Computed values

We ran r2SCAN+rVV10 on adsorbed NH3 on bare amorphous Al2O3 (molecular adsorbate, areal density 0.90 nm⁻²) (remark: one small patch, and a learned potential made the glass) and found that its shortest interfacial N-Al bond, adsorbate N to substrate Al is 2.00 Å and its largest adsorption-induced change in N-H bond length is 0.005 Å.